Within PBEsol ΔSCF on r²SCAN+rVV10 geometries, a surface Co atom (bonded to 9 Co, and to Cl of the adsorbate; 0.1 Å above the adsorbate-free surface's top heavy atom; one of 7 alike) beside the adsorbed product of the step MoOCl4 → MoOCl3* + Cl* on pristine Co(0001) (coverage 1.19 × 10¹⁴ cm⁻²) (remark: its lab check passed, but had no case like this; the product may have lower forms; about the mean of a spin-split line) is found to have a Co 2p3/2 core-level shift with respect to the substrate line of -0.21 eV.